| crystal | space group | system | theory | remark | result |
|---|---|---|---|---|---|
| CaMgGe | P4/nmm, tetragonal | germanium-site phosphorus (P_Ge), substituted fraction x = 1/8 | DFT (LDA) | doubtful | net magnetic moment of the simulation cell (spin only) 0.294 μB; highest spin magnetic moment among all atomic sites 0.007 μB |
| Rb2BaO2 | C2/m, monoclinic | barium-site lanthanum (La_Ba), substituted fraction x = 1/7 | DFT-HSE06 | doubtful | net magnetic moment of the simulation cell (spin only) 0.000 μB; highest spin magnetic moment among all atomic sites 0.000 μB |
| CuAs3O8 | C2/m, monoclinic | arsenic-site germanium (Ge_As) (6-fold site), substituted fraction x = 1/12 | optB86b-vdW+U | - | net magnetic moment of the simulation cell (spin only) 1 μB; highest spin magnetic moment among all atomic sites 0.234 μB |
| SrAl2O4 | P63 | F substituting for O (site 2 of 4), 1 in 24 | vdW-DF-cx | doubtful | net magnetic moment of the simulation cell (spin only) 0.323 μB; highest spin magnetic moment among all atomic sites 0.029 μB |
| Mg3YRhNi7 | R3m, rhombohedral | rhodium-site cobalt (Co_Rh), substituted fraction x = 1/4 | DFT-r2SCAN | doubtful | net magnetic moment of the simulation cell (spin only) 9.382 μB |
| magnesium orthosilicate | Cmc21, orthorhombic | silicon-site arsenic (As_Si), substituted fraction x = 1/6 | DFT-r2SCAN | - | net magnetic moment of the simulation cell (spin only) 1 μB; highest spin magnetic moment among all atomic sites 0.210 μB |
| YScN2 | Pmmm, orthorhombic | neutral scandium vacancy defect (Vac_Sc) (site 2 of 2), 24 atoms per supercell | DFT (LDA) | doubtful | net magnetic moment of the simulation cell (spin only) 0.269 μB; highest spin magnetic moment among all atomic sites 0.053 μB |
| InGa2TeSe2 | P3m1, trigonal | neutral gallium vacancy defect (Vac_Ga) (next to 1 In and 3 Se), 48 atoms per supercell | r²SCAN+D4 | doubtful | net magnetic moment of the simulation cell (spin only) 0.931 μB |
| Mg2Cd4SeTe5 | P3m1, trigonal | tellurium-site iodine (I_Te) (site 1 of 5), substituted fraction x = 1/15 | DFT-r2SCAN | doubtful: the moment doesn't fit the electron count, so bands are partly filled on this k-mesh | net magnetic moment of the simulation cell (spin only) 0.555 μB; highest spin magnetic moment among all atomic sites 0.040 μB |
| Hf2Zr2SSe7 | P3m1, trigonal | neutral selenium vacancy defect (Vac_Se) (site 5 of 7), 48 atoms per supercell | TM | doubtful: the moment doesn't fit the electron count, so bands are partly filled on this k-mesh | net magnetic moment of the simulation cell (spin only) 1.129 μB; highest spin magnetic moment among all atomic sites 0.154 μB |
| hafnium titanate | P-421m, tetragonal | oxygen-site chlorine (Cl_O) (next to 2 Hf and 1 Ti), substituted fraction x = 1/16 | mBJ | - | net magnetic moment of the simulation cell (spin only) 1 μB; highest spin magnetic moment among all atomic sites 0.741 μB |
| Mg2GaAl3O8 | R3m, rhombohedral | neutral magnesium on the aluminum site (Mg_Al), 56 atoms per supercell | r²SCAN+D3(BJ)-ATM | doubtful: the cell isn't fully relaxed | net magnetic moment of the simulation cell (spin only) 1 μB; highest spin magnetic moment among all atomic sites 0.175 μB |
| InGa3Al3N7 | R3m, rhombohedral | neutral aluminum vacancy defect (Vac_Al) (site 1 of 3), 42 atoms per supercell | DFT-PBEsol | doubtful: the moment doesn't fit the electron count, so bands are partly filled on this k-mesh | net magnetic moment of the simulation cell (spin only) 2.84 μB; highest spin magnetic moment among all atomic sites 0.506 μB |
| BaHOI | Pnma, orthorhombic | barium-site yttrium (Y_Ba), substituted fraction x = 1/8 | r²SCAN+D3(BJ)-ATM | - | net magnetic moment of the simulation cell (spin only) 1 μB |
| Bi2Ge3O9 | P63/m, hexagonal | bismuth-site silicon (Si_Bi), substituted fraction x = 1/4 | DFT (LDA) | - | net magnetic moment of the simulation cell (spin only) 1 μB; highest spin magnetic moment among all atomic sites 0.303 μB |
| barium aluminum niobate | P4/mmm, tetragonal | neutral oxygen vacancy defect (Vac_O) (next to 2 Al), 40 atoms per supercell | r²SCAN-L | doubtful: the moment doesn't fit the electron count, so bands are partly filled on this k-mesh | net magnetic moment of the simulation cell (spin only) 0.889 μB; highest spin magnetic moment among all atomic sites 0.176 μB |
| magnesium hexafluorotitanate | R-3, rhombohedral | titanium-site antimony (Sb_Ti), substituted fraction x = 1/4 | optPBE-vdW | - | net magnetic moment of the simulation cell (spin only) 0.999 μB; highest spin magnetic moment among all atomic sites 0.332 μB |
| β-indium monoselenide | - | indium-site cadmium (Cd_In), substituted fraction x = 1/16 | r²SCAN+rVV10 | doubtful: the moment doesn't fit the electron count, so bands are partly filled on this k-mesh | net magnetic moment of the simulation cell (spin only) 0.556 μB; highest spin magnetic moment among all atomic sites 0.040 μB |
| GaAl5P6 | R3 | Pb substituting for Al (site 2 of 3), 1 in 20 | DFT-r2SCAN | - | net magnetic moment of the simulation cell (spin only) 0.999 μB; highest spin magnetic moment among all atomic sites 0.107 μB |
| ZnTiN2 | Pna21 | V substituting for Ti, 1 in 8 | PBEsol+SOC | - | net magnetic moment of the simulation cell (spin only) 0.999 μB; highest spin magnetic moment among all atomic sites 0.758 μB; maximum on-site orbital magnetic moment (absolute value) 0.022 μB |
| thortveitite-type indium germanate | C2/m, monoclinic | indium-site niobium (Nb_In), substituted fraction x = 1/6 | r²SCAN+D3(BJ) | doubtful: the moment doesn't fit the electron count, so bands are partly filled on this k-mesh | net magnetic moment of the simulation cell (spin only) 1.081 μB; highest spin magnetic moment among all atomic sites 0.495 μB |
| fergusonite gadolinium niobate | - | oxygen-site hydrogen (H_O) (4-fold site), x_H = 12.5% | MGGAC | - | net magnetic moment of the simulation cell (spin only) 15 μB; highest spin magnetic moment among all atomic sites 6.804 μB |
| olivine-type cobalt(III) phosphate | - | phosphorus-site arsenic (As_P), x_As = 25% | DFT-PBEsol | not the ground state; doubtful: the moment doesn't fit the electron count, so bands are partly filled on this k-mesh | net magnetic moment of the simulation cell (spin only) 15.87 μB; highest spin magnetic moment among all atomic sites 2.874 μB |
| zircon (ZrSiO4) | - | silicon-site tungsten (W_Si), substituted fraction x = 1/6 | DFT (LDA) | - | net magnetic moment of the simulation cell (spin only) 2 μB; highest spin magnetic moment among all atomic sites 1.121 μB |